Calculated properties

Q: What does r2SCAN+rVV10 give for AuIn5Te8 (P-42m)?
A: The magnetic moment is 0.0 μB per atom.